First-principles data

bare W(110) as against amorphous SiO2 with 4.1 × 10¹⁴ OH/cm², initial uptake of dimethylbis(methylcyclopentadienyl)hafnium after the inhibitor aniline (100 Pa; a layer with a one-molecule gap in each cell wherever it stays), 10 Pa precursor partial pressure; transition-state theory on rev-vdW-DF2//r2SCAN+rVV10 (no better than guessing on published processes) (remark: this method missed its lab check on sticking probabilities; first steps on ideal surfaces, not a film's selectivity; one patch of a glass that a learned potential made; the slab has a lower form; this approach missed its lab check on selectivity; uptake on W(110) may be too high); log10 of the relative uptake rate on W(110) versus SiO2 at 150 °C: 1.4; log10 of the relative uptake rate on W(110) versus SiO2 at 250 °C: 2.3; log10 of the relative uptake rate on W(110) versus SiO2 at 350 °C: 2.9